formula; case; functional; remark; effective correlation energy U [eV]
O_i in a-InGaZnO4 (quench rate 3 K/ps); peroxide site, bond lengths at q = 0: O(1)–Ga 1.93 Å, O(1)–Ga 1.94 Å, O(2)–In 2.25 Å, O(2)–Zn 2.38 Å; HSE06 (relaxed in HSE06); "a learned potential made the glass; not checked against measurements, and a related check on crystals missed; one site in one model"; -0.55